Computed values

ordered In0.75Ga0.25P (Amm2, orthorhombic) (ordered variant in C2) was studied in revPBE+D3(BJ), where its mean atomic volume equals 24.0 Å³ per atom.
Within PBE+D3(BJ), W2MoReSe8 (P3m1) (at 6 GPa) is found to have a length of lattice vector a of 3.205 angstrom, a lattice constant c of 24.34 angstrom, a density of 9.831 g/cc, a mean NN distance of 2.509 angstrom, a shortest Se–neighbor distance in the first coordination shell of 2.502 angstrom and a longest Se–X distance (X = first-shell neighbor) of 2.513 angstrom.
Within DFT (PBE), K2PtC2 (P-3m1) (+2% uniaxial strain along [11-20]) is found to have a softest optical mode frequency at q = 0 (negative if unstable) of 50.73 1/cm.
Within DFT (PBEsol), MnPtNi2 (Pmm2, orthorhombic) ((001) plane strained biaxially by +1%) is found to have a mean atomic volume of 12.4 Å³ per atom.
Within r²SCAN+D3(BJ), TaMoS4 (P-3m1, trigonal) is found to have a mean atomic volume of 18.7 Å³ per atom.
1T-HfSe2 (under 2 GPa pressure) was studied in vdW-DF-cx, where its mean atomic volume equals 23.1 Å³ per atom.
Within AM05, ordered PbS0.2Te0.8 (I4/mmm, tetragonal) is found to have a harmonic average of the effective mass of holes over crystal directions of 0.123 m_e.
Al3B5As8 (Cm, monoclinic) ((010) plane strained biaxially by -1%) was studied in r2SCAN meta-GGA, where its density of states within about 0.4 eV of the Fermi energy equals 0.053 states/eV per atom, its energy relative to the unstrained structure equals 2.578 meV atom⁻¹ and its mean in-plane stress (negative in compression) equals -2.408 GPa.
Within DFT (PBEsol), MgZnO2 (P3m1) (+1.5% biaxial strain in the (0001) plane) is found to have a length of lattice vector a of 3.316 angstrom, a lattice constant c of 5.032 angstrom, a density of 4.216 g/cc, a mean NN distance of 1.984 angstrom, a shortest Mg–neighbor distance in the first coordination shell of 1.977 angstrom and a longest Mg–X distance (X = first-shell neighbor) of 1.998 angstrom.
NiFe3N (Pm-3m, cubic) was studied in DFT (PBEsol), where its near-E_F spin polarization equals -44.41 % and its largest local magnetic moment (spin contribution) equals 2.271 μ_B.
Within DFT-LDA, ordered Hg0.5Zn0.5S (P3m1, trigonal) (under 6 GPa pressure) is found to have a length of lattice vector a of 3.794 angstrom, a lattice constant c of 32.24 angstrom, a density of 6.819 g/cc, a mean NN distance of 2.314 angstrom, a shortest Zn–neighbor distance in the first coordination shell of 2.234 angstrom and a longest Zn–X distance (X = first-shell neighbor) of 2.294 angstrom.
cubic perovskite CsCuCl3 was studied in DFT (PBE), where its density equals 4.070 g/cc, its mean NN distance equals 2.696 angstrom, its length of lattice vector a equals 4.980 angstrom and its average Cu-site bond length (6 nearest neighbors) equals 2.490 angstrom.
Within PET-OMat-S (machine-learned potential), Ba2FeTaO6 (P4/mmm, tetragonal) ((001)-plane biaxial strain: +3%, cell clamped out of plane) (remark: not the ground state) is found to have an energy relative to the unstrained structure of 26.91 meV atom⁻¹ and a mean in-plane stress (negative in compression) of 9.544 GPa.
When CdSe (P63mc) is measured, the band gap is 1.7 eV (hexagonal). cadmoselite (CdSe) was studied in r2SCAN meta-GGA, where its calculated min. direct gap equals 1.085 eV.
ordered In0.4Al0.6P (Imm2, orthorhombic) was studied in DFT (PBEsol), where its softest optical mode frequency at q = 0 (negative if unstable) equals 60.88 1/cm.
Mo2S2SeTe (Pm, monoclinic) was studied in PBE+D3(BJ), where its conduction-band effective mass equals 0.70 m_e.